Ru at the Σ13 (510)[001] symmetric tilt grain boundary in fcc Cu, one solute atom per 0.98 nm²; RPBE (remark: only its sign in r2SCAN was checked against measurements); ΔW_sep per solute atom (Rice-Wang), solute at the most stable site of either fracture surface, negative for embrittlement: -0.01 eV